DFT results

r²SCAN gives L10 TiGa in P4/mmm a square root of the per-axis mean-square displacement (MSD) of Ti at 0 K of 0.042 angstrom and a square root of the per-axis mean-square displacement (MSD) of Ga at 0 K of 0.040 angstrom. r²SCAN predicts that CdBeS2 in Pna2_1 has an enthalpy of formation of -1.0 eV atom⁻¹.